* NaScSe2 [#156]: HSE06 computed least direct gap 3.16 eV
* La2SiICl [C2/m]: r²SCAN+rVV10 density 4.92 g/cm³, cohesive energy 4.82 eV/atom, states at Fermi level 0.417 per eV per atom
* K3NbO4 [#31]: r²SCAN volume 21.6 Å³/atom
* PbLaAlTiO6 [#146]: r²SCAN density 7.44 g/cm³, energy above competing phases 29 meV/atom, cohesive energy 6.26 eV/atom